First-principles data

Formula & Symmetry & Method & Lowest optical phonon at the zone centre (negative if imaginary) [cm⁻¹] \\
\hline
ZnPdPtHf & No. 119 & DFT-PBEsol & 113.2 \\